Computed values

V5Ti3O16 (Cm, monoclinic); r2SCAN+U; energy to create one oxygen vacancy on a crystal facet 3.52 eV